DFT results

| formula | space group | system | functional | remark | volume [A^3/atom] |
|---|---|---|---|---|---|
| ordered Hf0.25Ti0.75O2 | Cm | under biaxial strain of +1% in the (100) plane | r2SCAN | - | 12.1 |
| KNaTl2Cl8 | I-4 | uniaxial strain ε = -2% along [100] | PBEsol | - | 28.0 |
| Hf2InTe4 | P2/m | - | HISS | - | 33.9 |
| Co3Al4 | I4/mmm | -0.75% biaxial strain in the (001) plane | r2SCAN | doubtful | 12.5 |
| MgHg2Be2Te5 | R3m | at 1 GPa | PBEsol | - | 28.6 |
| LaAuZn2Si | Imm2 | +1.2% uniaxial strain along [100] | PBEsol | - | 19.0 |
| Zr4Ru2NiGa | R-3m | - | PBEsol | - | 17.1 |
| ordered GaTe0.5S0.5 | P4/mmm | - | SCAN | - | 21.6 |
| LuScNb2Si2 | Pmma | - | PET-OMAD-S (machine-learned potential) | - | 18.7 |
| Cs3RbOI2 | Immm | under biaxial strain of +2% in the (001) plane | PBEsol | - | 44.7 |
| Ba2Zn2Pb | C2/c | - | HSE06 | - | 32.4 |
| ScCu7O12 | Im-3 | under biaxial strain of +1.5% in the (110) plane | SevenNet-l3i5 (machine-learned potential) | - | 9.8 |
| Rb3K2AgSb2 | R-3m | - | PET-OMAD-S (machine-learned potential) | - | 38.1 |
| Mn6Co7 | R-3m | at 4 GPa | PBEsol | doubtful: the cells may be in different spin or electronic states, so their differences needn't come from the stated change | 10.6 |
| Fe2Pt2MnNi2 | C2/m | - | PET-OMat-S (machine-learned potential) | - | 12.0 |
| VMnFeSn | F-43m | - | r2SCAN | - | 13.2 |